With B3LYP, we obtain for monoclinic PbCd$_{3}$S$_{4}$ in Pm, #6 a threshold energy for strong absorption (10 per micrometer) of 3.273 eV, a R(589 nm) of 18.35 %, a refractive index n (λ = 589 nm) of 2.499, an imaginary part of the refractive index at 589 nm of 0.000, a refractive index n (λ = 193 nm) of 2.369 and an imaginary part of the refractive index at 193 nm of 1.782. With GW (G0W0 from r2SCAN), we obtain for HfZr2TiO8 in I4/mmm a threshold energy for strong absorption (10 per micrometer) of 3.841 eV, a R(589 nm) of 17.01 %, a refractive index n (λ = 589 nm) of 2.404, an imaginary part of the refractive index at 589 nm of 0.000, a refractive index n (λ = 193 nm) of 2.640 and an imaginary part of the refractive index at 193 nm of 1.267. Calculations on monoclinic cadmium metaniobate in C2/m, #12 with TASK yield a threshold energy for strong absorption (10 per micrometer) of 5.047 eV, a R(589 nm) of 12.44 %, a refractive index n (λ = 589 nm) of 2.090, an imaginary part of the refractive index at 589 nm of 0.000, a refractive index n (λ = 193 nm) of 2.291 and an imaginary part of the refractive index at 193 nm of 1.401. With DFT (r2SCAN), we obtain for trigonal InAl$_{5}$P$_{2}$As$_{4}$ in P3m1, #156 (-1.5% biaxial strain in (0001), no Poisson relaxation) a threshold energy for strong absorption (10 per micrometer) of 3.115 eV, a R(589 nm) of 27.98 %, a refractive index n (λ = 589 nm) of 3.244, an imaginary part of the refractive index at 589 nm of 0.062, a refractive index n (λ = 193 nm) of 1.574 and an imaginary part of the refractive index at 193 nm of 2.861. Calculations on rhombohedral La$_{2}$PbSnO$_{6}$ in R3, #146 with DFT (r2SCAN) yield a threshold energy for strong absorption (10 per micrometer) of 3.458 eV, a R(589 nm) of 15.29 %, a refractive index n (λ = 589 nm) of 2.285, an imaginary part of the refractive index at 589 nm of 0.000, a refractive index n (λ = 193 nm) of 2.239 and an imaginary part of the refractive index at 193 nm of 1.282. With DFT (r2SCAN), we obtain for orthorhombic ordered Mg$_{0.5}$Zn$_{0.5}$GaAlO$_{4}$ in Imm2, #44 (-1.5% (001) biaxial strain) a threshold energy for strong absorption (10 per micrometer) of 5.458 eV, a R(589 nm) of 8.423 %, a refractive index n (λ = 589 nm) of 1.818, an imaginary part of the refractive index at 589 nm of 0.000, a refractive index n (λ = 193 nm) of 2.038 and an imaginary part of the refractive index at 193 nm of 0.259. Calculations on tetragonal SrCu$_{2}$O$_{4}$ in I4$_{1}$/a, #88 with HSE03 yield a threshold energy for strong absorption (10 per micrometer) of 2.284 eV, a R(589 nm) of 28.81 %, a refractive index n (λ = 589 nm) of 3.311, an imaginary part of the refractive index at 589 nm of 0.139, a refractive index n (λ = 193 nm) of 1.308 and an imaginary part of the refractive index at 193 nm of 0.710. With MS0, we obtain for trigonal sodium aluminum tungstate in P$\bar{3}$m1, #164 a threshold energy for strong absorption (10 per micrometer) of 5.051 eV, a R(589 nm) of 10.70 %, a refractive index n (λ = 589 nm) of 1.972, an imaginary part of the refractive index at 589 nm of 0.000, a refractive index n (λ = 193 nm) of 1.694 and an imaginary part of the refractive index at 193 nm of 0.758. Measurements on NaAlW2O8 (orthorhombic) find a refractive index of 1.702 (at 589 nm, greatest principal value).